Calculated properties

amorphous InGaZnO4 cooled from the melt at 3 K/ps, In atom (neighbours O at 2.07, 2.09, 2.12 and 2.26 Å; nearest metal Ga at 2.81 Å; 2.02 Å from the defect) at an O vacancy holding one H (charge 0; as H on metal; the missing O was bonded to 2 In, 1 Ga and 1 Zn; nearest metals Zn at 1.9 Å, Ga at 1.9 Å, In at 2.0 Å, In at 2.4 Å and Zn at 3.2 Å) by r²SCAN (remark: a learned potential made the glass; it may ionize in a larger cell; this form is never the stable one in HSE06) → s-projected atomic spin population (PAW sphere) 0.049 electrons, atomic p spin population (PAW sphere) 0.051 electrons, local d spin magnetization in the PAW sphere 0.015 electrons